First-principles data

According to DFT-HSE06, Ag2POF5 [Imm2] has a V/N of 16.7 A^3/atom.
According to DFT-HSE06, Ti2CuNi3Al2 [P-4m2] (remark: without LO-TO splitting) has a highest optical phonon frequency at Γ of 344 cm-1.
According to HISS, AgZnVO4 [I-4] (+1.6% biaxial strain in the (100) plane, other dimensions held) (remark: without LO-TO splitting) has a highest optical phonon frequency at Γ of 920 cm-1.
At the MGGAC level, Sr2Au2BiSb [P-4m2] shows a calculated band gap of 0.00 eV.
At the DFT-r2SCAN level, Mg5S4Te [R3m] shows a V/N of 24.6 A^3/atom.
According to DFT-r2SCAN, Y2GaAl [P4/mmm] has a ρph(300 K) in the ab plane of 22.35 uOhm cm, a phonon contribution to the c-axis resistivity at 300 K of 22.55 uOhm cm, an electron-phonon mass enhancement parameter λ of 0.279 and an electron mean free path at 300 K of 9.892 nm.
At the DFT-PBEsol level, NaAcSbH [P-6m2] (+2% uniaxial strain along [0001], other dimensions held) shows a lowest ω_opt(Γ) (< 0 if imaginary) of 60.42 cm-1.
According to r2SCAN+D3(BJ), Sr2ScBiO6 [I4/m] has a static dielectric constant of 23.0.
At the rVV10 level, BiP3S6 [P2_1/m] shows a V/N of 22.7 A^3/atom.
According to DFT-r2SCAN, AlIn2GaO6 [P-6m2] has a lowest ω_opt(Γ) (< 0 if imaginary) of 91.57 cm-1 and a κL along the c axis at 300 K of 19.12 W/mK.
At the DFT-HSE06 level, pyrite-type GeN2 (+0.5% biaxial strain in the (001) plane) shows a calculated lowest direct band-gap energy E_dir of 4.261 eV.
At the DFT-r2SCAN level, Ca3SnF2 [Cmcm] (+0.8% biaxial strain in the (001) plane) (remark: without LO-TO splitting) shows a highest optical phonon frequency at Γ of 407 cm-1.
According to MACE-MPA-0 (machine-learned potential), MgRh2NiC [P4/mmm] (-2.4% biaxial strain in the (110) plane) has a lowest ω_opt(Γ) (< 0 if imaginary) of 61.16 cm-1.
According to DFT-HSE06, AgB [P-3m1] (on the lattice of PtB) has a calculated band gap of 0.00 eV.
According to DFT-r2SCAN, Cu2ZnHfSe4 [I-42m] has a density ρ of 6.218 g/cm^3, an average nearest-neighbor distance of 2.443 angstrom, a length of lattice vector a of 5.718 angstrom, a unit-cell parameter c of 11.22 angstrom and a mean distance between the hafnium site and the 4 closest atoms of 2.533 angstrom.
At the SevenNet-0 (machine-learned potential) level, Ag3SeF2 [Immm] (remark: doubtful: it relaxed to a cell whose proportions differ from the given one's by over 8%) shows an E_form of -0.72 eV atom⁻¹.
At the TASK level, Zn4SSe3 [P-43m] (at 6 GPa) shows a calculated band gap of 3.33 eV.
At the N12 level, YScAlN3 [P3m1] (-1.6% uniaxial strain along [1-100]) shows a calculated band gap of 0.19 eV.
At the SevenNet-0+D3(BJ) (machine-learned potential) level, In2NP [P3m1] (+1.5% biaxial strain in the (0001) plane) shows a V/N of 20.5 A^3/atom.
At the DFT-PBEsol level, Ti2FeIr2PdAl2 [P-4m2] shows an E_form of -0.83 eV atom⁻¹.
At the DFT-r2SCAN level, K2YBiS4 [P2/m] (+0.75% uniaxial strain along [100]) shows a V/N of 26.7 A^3/atom.
According to PET-MAD-S 1.6 (machine-learned potential), TlPbGaCl6 [P3] (remark: without LO-TO splitting) has a highest optical phonon frequency at Γ of 295 cm-1.
At the PET-OMat-S (machine-learned potential) level, TiHf2 [Cmmm] shows an E_form of 0.14 eV atom⁻¹.
At the DFT-PBEsol level, Pb3Sn3S4Se2 [P3m1] (+2% uniaxial strain along [0001], other dimensions held) (remark: without LO-TO splitting) shows a highest optical phonon frequency at Γ of 226 cm-1.
At the BLYP level, ZnIn6SiN8 [P-42m] shows a calculated lowest direct band-gap energy E_dir of 0.155 eV.
At the DFT-r2SCAN level, LaScCu2Ga2 [P-3m1] (at 3 GPa) shows a density of states within about 0.2 eV of the Fermi energy of 0.481 states/eV per atom.
At the vdW-DF-cx+SOC level, TiMo3S2Se6 [P3m1] shows a density of states within about 0.4 eV of the Fermi energy of 0.161 states/eV per atom.
At the DFT-PBEsol level, Sc2Ti2O7 [C2/m] shows a Debye temperature derived from elastic moduli of 534.8 K.
At the PET-OMAD-S (machine-learned potential) level, V5Mo [P-3m1] (+2.4% biaxial strain in the (0001) plane) shows a V/N of 13.4 A^3/atom.
At the DFT-PBEsol level, NaFePb2O6 [R3] shows a density of states within about 0.2 eV of the Fermi energy of 0.415 states/eV per atom, a spin polarization near EF of -54.76 % and a largest single-site spin moment (m_max) of 1.504 μB.
At the DFT-r2SCAN level, CsRbH2S2 [Pm] (+1.5% biaxial strain in the (100) plane) shows a calculated band gap of 3.57 eV.
At the PET-MAD-S 1.6 (machine-learned potential) level, ZrAg2In4 [P4/mmm] shows a B0 of 69 GPa.